First-principles data

- monoclinic ZnCd2Hg3S3Te3 [Cm, No. 8], biaxially strained by -1% in the (001) plane: r²SCAN strain energy Es 1.572 meV per atom, ⟨σ∥⟩ (tension positive) -0.867 GPa
- trigonal ordered Si0.5Ge0.25Sn0.25 [P3m1, No. 156]: GGA-PBE lattice parameter a 4.115 angstrom, cell parameter along the c axis 6.805 angstrom, mass density 4.119 g/cm^3, mean nearest-neighbour distance 2.488 angstrom, shortest Ge–neighbor distance in the first coordination shell 2.445 angstrom, longest Ge–neighbour distance in the first coordination sphere 2.496 angstrom
- K2MnF4 [I4/mmm]: GGA-PBE maximum local spin moment 4.138 μB; vs observed: ordered moment 4.54 μB (K2NiF4 type, single crystal, for Mn, 4.2 K, neutron scattering)
- trigonal SnO2 [P-3m1, No. 164]: PBE+D3(BJ) mass density 6.100 g/cm^3, mean nearest-neighbour distance 2.117 angstrom, lattice parameter a 3.222 angstrom, cell parameter along the c axis 4.564 angstrom, mean O-site bond distance (CN = 3) 2.117 angstrom; vs observed: SnO2 (tetragonal, P42/mnm): density 7 g/cm³
- orthorhombic ordered Sn0.5Si0.5O2 [Cmmm, No. 65], (010) plane strained biaxially by +1%, remaining dimensions unchanged: GGA-PBEsol strain energy Es 4.167 meV per atom, ⟨σ∥⟩ (tension positive) 6.993 GPa
- monoclinic ordered Sn0.25Ge0.75S0.25Se0.75 [Pm, No. 6], uniaxially strained by +1.2% along [010]: rev-vdW-DF2 volume 23.9 Å^3/atom
- paramelaconite (Cu4O3), biaxially strained by -1.5% in the (001) plane: PET-OMat-S (machine-learned potential) strain energy Es 1.843 meV per atom, ⟨σ∥⟩ (tension positive) -1.590 GPa
- hexagonal Ta4Ru2C3N3 [P-62m, No. 189], (10-10) plane strained biaxially by +3%, remaining dimensions unchanged: GGA-PBE (remark: doubtful) near-Fermi-level density of states (DOS, window half-width ≈ 0.4 eV) 0.574 states/eV per atom
- ordered InTe0.5Se0.25S0.25, two-dimensional structure, -1.5% uniaxial strain along the shortest lattice vector: GGA-PBE strain energy Es 1.528 meV per atom, 2D uniaxial stress σ (positive in tension) -0.693 N/m
- rhombohedral Mg2LaCo9 [R-3m, No. 166]: LAK (remark: doubtful) magnetic moment 1.18 Bohr magnetons per atom
- cubic LiCaGa2 [F-43m, No. 216]: GGA-PBEsol heat of formation -0.28 eV atom⁻¹
- rhombohedral MgPt2In3 [R3m, No. 160]: WC volume 21.4 Å^3/atom
- hexagonal ordered Zr0.5Ti0.5N [P-6m2, No. 187], starting from the P-6m2 structure: SCAN (remark: doubtful) avg. Fermi velocity vF 4.178 10⁵ m/s
- alpha-Si3N4: GFN1-xTB (tight binding) average electron effective mass 0.85 m₀; vs observed: Si3N4 (amorphous): electron mass 0.5 m_e (film, approximate value)
- LiAsF4 [C2/m]: PBE+D3(BJ) mean F-site bond distance (CN = 3) 2.109 angstrom
- ordered MoSe1.5S0.5, two-dimensional structure: HSE03 calculated minimum direct energy gap 1.783 eV
- GeSi2C3 [P3m1]: HSE06 calculated VBM–CBM gap 2.81 eV
- orthorhombic AlB3N4 [Imm2, No. 44]: LDA (remark: doubtful) orientationally averaged effective hole mass (harmonic average) 1.060 m₀
- hexagonal SiSb2O7 [P6_3/m, No. 176]: GGA-PBE static dielectric constant 10.5
- B20 RuGe, pressure: 6 GPa: CHGNet 0.3.0 (machine-learned potential) volume 13.9 Å^3/atom
- CuPt-ordered InGaAs2 [R3m]: PET-OMat-S (machine-learned potential) Hill shear modulus 28.21 GPa, E_VRH 71.54 GPa, total energy with respect to the P3m1 structure -3.52 meV per atom, νH 0.268, empirical Vickers hardness estimate 4.260 GPa, longitudinal wave speed cL in a polycrystal 4.143 km s⁻¹
- orthorhombic ordered W0.5Mo0.5N [Pmm2, No. 25]: GGA-PBEsol longest W–neighbour distance in the first coordination sphere 2.177 angstrom
- ZrSnN2Cl2, sheet, +2% biaxial strain in its plane: HSE06@PBE E_vac − E_CBM 5.26 eV
- Bi6SSe4Te4, two-dimensional structure: LAK (remark: doubtful) valence band maximum below the vacuum level 5.97 eV